At the PET-OMAD-S+D3(BJ) (machine-learned potential) level, Al₂InB₃N₆ in Amm2, No. 38 shows a formation energy of -0.51 eV/atom. According to vdW-DF-cx, SnMgO₂ in P4mm, No. 99 has a formation energy of -1.86 eV/atom. At the PET-MAD-S 1.6 (machine-learned potential) level, HgCdMgSe₃ in P3m1, No. 156 shows a formation energy of -0.83 eV/atom. According to PET-OMat-S (machine-learned potential), SiSe₂ in P3̄m1, No. 164 (remark: doubtful: it includes the strain energy of another functional's geometry) has a formation energy of -0.30 eV/atom. In experiments on SiSe2 (phase not stated), the formation enthalpy is -177.6 kJ/mol, or -0.6136 eV/atom (single crystal, 298.15 K, fluorine combustion calorimetry). According to DFT (r2SCAN), calcite-type GaBO₃ has a formation energy of -2.34 eV/atom. At the DFT (PBEsol) level, Al₃PAsSb in Cm, No. 8 shows a formation energy of -0.34 eV/atom. At the DFT (PBE) level, TaSi₂C₃ in P3m1, No. 156 shows a formation energy of -0.08 eV/atom. At the MACE-MPA-0 (machine-learned potential) level, Mg2Sn3O5 in I-4m2 shows a formation energy of -1.74 eV/atom. At the PW91 level, TiWTa₂O₈ in Pm, No. 6 shows a formation energy of -2.62 eV/atom. At the MACE-MPA-0 (machine-learned potential) level, CeTi2Ga2Sb in P4mm shows a formation energy of -0.31 eV/atom. According to DFT (PBE), Al₂Ni₃Tm in P6/mmm, No. 191 has a formation energy of -0.63 eV/atom. According to DFT (PBE), C₅Ge₂Si₅ in Pmm2, No. 25 has a formation energy of 0.46 eV/atom. At the revPBE level, Mo3CrN4 in P2/m (remark: doubtful: it includes the strain energy of another functional's geometry) shows a formation energy of -0.26 eV/atom. At the DFT (PBE) level, Ga₄Co₄La₃ in Immm, No. 71 shows a formation energy of -0.29 eV/atom. At the LAK level, NbTaY₂O₈ in P2, No. 3 (remark: doubtful: it includes the strain energy of another functional's geometry) shows a formation energy of -3.56 eV/atom. At the DFT (PBEsol) level, Sn₃HfO₈ in Pm, No. 6 shows a formation energy of -2.18 eV/atom. According to SCAN, Ca₂SeTe in R3m, No. 160 has a formation energy of -1.74 eV/atom. According to MACE-MPA-0 (machine-learned potential), HgS in P63/mmc has a formation energy of 0.12 eV/atom. Measurements on HgS (cinnabar, P3121) find a formation enthalpy of -13.9 kcal/mol, or -0.301 eV/atom (298 K). At the WC level, Al₆Sb₅As in Pm, No. 6 (remark: doubtful: it includes the strain energy of another functional's geometry) shows a formation energy of -0.18 eV/atom. According to DFT (PBEsol), Ga5P2As2Sb in R3m has a formation energy of -0.27 eV/atom. According to PET-OMat-S (machine-learned potential), rhombohedral AgSbTe₂ has a formation energy of -0.09 eV/atom. In the lab, AgSbTe2 (Fm-3m) shows a formation enthalpy of -44.5 kJ/mol, or -0.115 eV/atom (298 K, EMF). At the DFT (PBEsol) level, CuNa₂Cl₃ in P3̄m1, No. 164 shows a formation energy of -1.31 eV/atom. At the PET-OMAD-S (machine-learned potential) level, Al₂Cu₅Rh in R3̄m, No. 166 shows a formation energy of -0.24 eV/atom. According to PET-MAD-S 1.6 (machine-learned potential), Ga₅PAs₄ in R3m, No. 160 has a formation energy of -0.45 eV/atom. At the PBE+D3(BJ) level, Pt4SSe5Te2 in P3m1 shows a formation energy of -0.37 eV/atom. At the DFT (PBEsol) level, Hf₃WSi₄ in Pmm2, No. 25 (remark: doubtful: it includes the strain energy of another functional's geometry) shows a formation energy of -0.36 eV/atom. According to DFT (PBE), SnGeC₁₄ in P4̄m2, No. 115 has a formation energy of 1.02 eV/atom. According to DFT (PBEsol), SiGeO₄ in P4̄2₁m, No. 113 has a formation energy of -2.23 eV/atom. At the rev-vdW-DF2 level, rock-salt SiC shows a formation energy of 0.44 eV/atom. Experiment gives SiC (cubic, F-43m) a formation enthalpy of -66.9 kJ/mol (298 K). At the DFT (PBEsol) level, Ga₂ZnLi in P2/m, No. 10 shows a formation energy of -0.15 eV/atom. At the DFT (PBE) level, Co₈IrTa₂Zr in Cm, No. 8 shows a formation energy of -0.26 eV/atom. According to MACE-MPA-0+D3(BJ) (machine-learned potential), Lu₄S₅O in Cm, No. 8 has a formation energy of -2.40 eV/atom.